Computed values

1. amorphous In-Ga-Zn oxide (In:Ga:Zn = 2:3:1), O atom (neighbours Ga at 1.90 Å (which has 4 O), Zn at 2.03 Å (4 O), In at 2.08 Å (4 O), In at 2.41 Å (5 O); 2.58 Å from the defect) at an O vacancy (charge +2; the missing O was bonded to 4 In; nearest metals In at 2.0 Å, In at 2.3 Å, In at 2.3 Å, In at 2.4 Å and Ga at 3.8 Å): LAK ΔSCF on r2SCAN geometries (remark: not checked against measurements; a learned potential made the glass; includes a lasting rearrangement of the glass; without the cell's charged background, about 0.2 eV higher per unit of positive charge) core-level O 1s binding-energy shift (relative to its element's mean in the defect-free film) 0.79 eV